Simulation summary

- sodium calcium antimonide (NaCaSb) (Pnma, No. 62): r2SCAN+rVV10 electron DOS mass 1.69 m_0, smallest principal value of the conduction-band effective mass tensor 0.41 m_0, electron effective mass in the heaviest direction 2.56 m_0, vertical energy gap from the conduction band edge to the next band up 0.00 eV, m*_DOS,h 0.88 m_0, effective hole mass mh* along the direction of smallest mass 0.37 m_0
- manganese fluoride (MnF₃) (C2/c, No. 15): r2SCAN+U magnetic moment per atom 1.00 Bohr magnetons per atom
- intermetallic BaInBi (P3m1, No. 156): r2SCAN meta-GGA mean atomic volume 38.1 Å³/atom
- rubidium ruthenium arsenide (RbRuAs) (P4/nmm, No. 129): r2SCAN meta-GGA electrical resistivity due to phonon scattering at 300 K in the direction of highest conductivity, calculated with r²SCAN 26.42 uOhm cm
- NaYGa4 (P-6m2): r2SCAN with spin-orbit coupling energy gap at the r²SCAN level with spin–orbit interaction 0.00 eV, r2SCAN topological gap 0.00 eV
- HgSiTe₄Tl₂ (I4̄2m, No. 121): derived from perturbation theory for the dielectric response (r2SCAN) highest principal index of refraction 3.60, ⟨Z*⟩(Tl) 2.49 e
- lanthanum tin sulfide (La₂SnS₅) (Pbam, No. 55): r2SCAN+rVV10 maximum eigenvalue of the hole effective-mass tensor 1.85 m_0, vertical energy spacing from the valence band edge to the next band below 0.29 eV, minimum energy separation to the next conduction band for states near the CBM 0.82 eV, smallest energy separation to the next band among states near the valence band maximum 0.10 eV
- InGaS2 (R3m): r2SCAN meta-GGA calculated density 4.14 g/cm^3, E_compound − E_competing phases 38 meV per atom, cohesive energy Ec 3.49 eV per atom
- AuBrO (P2₁/c, No. 14): r2SCAN+rVV10 mean atomic volume 20.2 Å³/atom
- intermetallic Zr₂Cu (I4/mmm, No. 139): r2SCAN meta-GGA calculated density 7.05 g/cm^3, E_compound − E_competing phases -25 meV per atom, cohesive energy Ec 5.22 eV per atom, density of states at the Fermi level 0.53 per eV per atom
- CsRbPtC2 (P-3m1): r2SCAN+rVV10 theoretical bandgap 1.29 eV
- tungsten palladium phosphide (WPdP₈) (P3̄1c, No. 163): PBEsol, quasi-harmonic to first order orientationally averaged linear TEC α at T = 300 K (GGA-PBEsol) 6.6 ppm/°C, mean linear CTE (300–1000 K, PBEsol) 7.4 ppm/°C, mode-averaged Grüneisen parameter at 300 K calculated with the PBEsol functional 1.34, (∂P/∂T)_V at 300 K from PBEsol 3.12 MPa/K